DFT results

When an In atom (bonded to 6 O; 2.77 Å from the defect) at interstitial H (charge -1; as a hydroxyl; nearest metals Zn at 2.4 Å, In at 2.8 Å, In at 2.9 Å, In at 3.0 Å and In at 3.1 Å) in amorphous indium-zinc oxide (2:1 In:Zn) is calculated with HSE06 on r²SCAN geometries (remark: such values missed their lab check, which had only other elements; a learned potential made the glass; metals trap two of the electrons, and in HSE06 such forms are almost never as stable as charge +1; the sign means little, as η is near 1), the ¹¹⁵In quadrupolar coupling constant C_Q is 302 MHz.